Calculated properties

Calculations on a rhenium atom occupying a calcium lattice site in calcium fluoride in Fm3̄m with DFT-r2SCAN (remark: the spin is unsure) yield a Re local moment for q = 0 (PAW sphere) of 2.68 μ_B, a Re local moment for q = -1 (PAW sphere) of 1.77 μ_B, a Re local moment for q = -2 (PAW sphere) of 2.70 μ_B, a Re local moment for q = -3 (PAW sphere) of 3.50 μ_B and a Re local moment for q = -4 (PAW sphere) of 2.74 μ_B.